compound	space group	case	functional	remark	result
NiPtSi	F-43m	(110) plane strained biaxially by +3%	r²SCAN	-	density of states within about 0.2 eV of the Fermi level 0.428 states/eV per atom; mean Fermi velocity 6.454 10⁵ m/s
GaInAs<sub>2</sub>	Pmmn	-	GGA-PBEsol	-	density of states within about 0.2 eV of the Fermi level 0.554 states/eV per atom
CuNiRu	I4mm	constrained to the CoNiCu lattice	SCAN	-	density of states within about 0.2 eV of the Fermi level 1.022 states/eV per atom; mean Fermi velocity 3.343 10⁵ m/s
NiB	P6<sub>3</sub>/mmc	-	r²SCAN	-	density of states within about 0.2 eV of the Fermi level 0.495 states/eV per atom; mean Fermi velocity 4.356 10⁵ m/s
MoPt2-type Pt<sub>2</sub>V	-	(100) in-plane biaxial strain of +2.4%, no out-of-plane cell relaxation	r²SCAN	-	density of states within about 0.2 eV of the Fermi level 0.670 states/eV per atom; mean Fermi velocity 4.890 10⁵ m/s; energy relative to the unstrained cell 30.34 meV/atom; mean in-plane stress, positive in tension 13.34 GPa
CoMo<sub>2</sub>	Fm-3m	pressure: 4.5 GPa	GGA-PBE	-	density of states within about 0.2 eV of the Fermi level 1.234 states/eV per atom
VPt2Se4Te2	P-3m1	-2% biaxial strain in the (0001) plane	PBE+D3(BJ)	-	density of states within about 0.2 eV of the Fermi level 0.477 states/eV per atom; spin polarisation near the Fermi level 65.40 %; largest spin moment on one atom 1.577 μB; energy relative to the unstrained cell 7.074 meV/atom; mean in-plane stress, positive in tension -2.240 GPa
NiCo<sub>2</sub>Fe	P4/mmm	(100) plane strained biaxially by -1%	GGA-PBE	-	density of states within about 0.2 eV of the Fermi level 0.895 states/eV per atom; mean Fermi velocity 3.068 10⁵ m/s; spin polarisation near the Fermi level -56.24 %; largest spin moment on one atom 2.620 μB
NiRu<sub>3</sub>Y<sub>2</sub>	R-3m	(11-20) plane strained biaxially by +3%	GGA-PBEsol	-	density of states within about 0.2 eV of the Fermi level 0.820 states/eV per atom; energy relative to the unstrained cell 17.91 meV/atom; mean in-plane stress, positive in tension 5.591 GPa
GeSi<sub>4</sub>C<sub>5</sub>	R3m	-	r2SCAN+rVV10	-	density of states within about 0.2 eV of the Fermi level 0.158 states/eV per atom
SnTiS<sub>4</sub>	-	2D form	AM05	-	density of states within about 0.2 eV of the Fermi level 0.136 states/eV per atom
Fe3NiP4	Pm	-	PW91	-	density of states within about 0.2 eV of the Fermi level 0.364 states/eV per atom
InAlNb<sub>6</sub>	Pm-3	-	GGA-PBEsol	-	density of states within about 0.2 eV of the Fermi level 1.423 states/eV per atom
ZnCuSe<sub>2</sub>	R3m	(0001) plane strained biaxially by +2%	PW91	-	density of states within about 0.2 eV of the Fermi level 0.531 states/eV per atom; mean Fermi velocity 4.251 10⁵ m/s
Li₂ScTaS₄	P2/m	in the Li₂ScTaSe₄ lattice	GGA-PBE	-	density of states within about 0.2 eV of the Fermi level 0.458 states/eV per atom
ZrN	F-43m	-	DFT-LDA	-	density of states within about 0.2 eV of the Fermi level 0.349 states/eV per atom; mean Fermi velocity 6.640 10⁵ m/s
TiWO5	Amm2	-1.2% biaxial strain in the (010) plane	PBEsol+U	-	density of states within about 0.2 eV of the Fermi level 0.083 states/eV per atom; energy relative to the unstrained cell 5.808 meV/atom; mean in-plane stress, positive in tension -6.114 GPa
Ge2Al2Te5	P-3m1	at 2 GPa	LDA (VWN)	doubtful	density of states within about 0.2 eV of the Fermi level 0.142 states/eV per atom
NbN	Fm-3m	-	GGA-PBE	-	density of states within about 0.2 eV of the Fermi level 0.497 states/eV per atom; mean Fermi velocity 8.186 10⁵ m/s
Pb2TiRuO6	I4/m	+0.8% uniaxial strain along [001]	r²SCAN	-	density of states within about 0.2 eV of the Fermi level 0.243 states/eV per atom; spin polarisation near the Fermi level -100 %; largest spin moment on one atom 1.108 μB; energy relative to the unstrained cell 0.483 meV/atom; uniaxial stress, positive in tension 1.657 GPa
Sn<sub>2</sub>Ag<sub>5</sub>Zr	Pmm2	-	LAK	-	density of states within about 0.2 eV of the Fermi level 0.430 states/eV per atom
BaZrIn6	P4/mmm	-	GGA-PBE	-	density of states within about 0.2 eV of the Fermi level 0.487 states/eV per atom
CoIrBi<sub>2</sub>O<sub>6</sub>	P4mm	-	GGA-PBE	-	density of states within about 0.2 eV of the Fermi level 0.695 states/eV per atom; spin polarisation near the Fermi level -66.84 %; largest spin moment on one atom 2.178 μB
CoWGe	P3<sub>1</sub>12	-	GGA-PBEsol	-	density of states within about 0.2 eV of the Fermi level 0.826 states/eV per atom
WMoO<sub>5</sub>	I4mm	-	DFT-LDA	-	density of states within about 0.2 eV of the Fermi level 0.393 states/eV per atom
rocksalt CdTe	Fm-3m	-1.5% [110] uniaxial strain	DFT-LDA	-	density of states within about 0.2 eV of the Fermi level 0.469 states/eV per atom; mean Fermi velocity 5.714 10⁵ m/s
TaBiS<sub>2</sub>Se<sub>2</sub>	P3m1	-	r²SCAN	-	density of states within about 0.2 eV of the Fermi level 0.680 states/eV per atom
ZnCdGe	P-6m2	pressure: 8 GPa	GGA-PBEsol	-	density of states within about 0.2 eV of the Fermi level 0.357 states/eV per atom
GaV<sub>3</sub>Ta<sub>3</sub>Ge	R3	-	GGA-PBE	-	density of states within about 0.2 eV of the Fermi level 1.559 states/eV per atom
CuCa<sub>2</sub>O<sub>2</sub>Br<sub>2</sub>	-	2D form, ε<sub>biax</sub> = +0.8% in plane	r²SCAN	-	density of states within about 0.2 eV of the Fermi level 0.121 states/eV per atom; energy relative to the unstrained cell 1.516 meV/atom; mean in-plane stress, positive in tension 1.413 N/m
VTaSe<sub>5</sub>	I4mm	-	GGA-PBE	-	density of states within about 0.2 eV of the Fermi level 0.565 states/eV per atom; spin polarisation near the Fermi level 37.63 %; largest spin moment on one atom 0.914 μB
Au<sub>2</sub>Ti	I4/mmm	-	r²SCAN	-	density of states within about 0.2 eV of the Fermi level 0.457 states/eV per atom; mean Fermi velocity 3.289 10⁵ m/s; spin polarisation near the Fermi level 44.92 %; largest spin moment on one atom 0.439 μB